Simulation summary

the gas-phase reaction NiMe2(cod) → NiMe2 + cod (cod: 1,5-cyclooctadiene) was studied in PBE0-D3(BJ), where its d<sub>min</sub>(Ni-C) to the leaving ligand in the reactant equals 2.121 Å, its maximum Ni–C bond distance to the dissociating ligand in the undissociated reactant equals 2.157 Å, its total Mayer-Wiberg bond order to the leaving ligand equals 1.00, its net charge on the dissociating ligand in the undissociated reactant from Bader analysis equals 0.03 e and its bond snapping energy (electronic, unrelaxed fragments) equals 291 kJ mol⁻¹.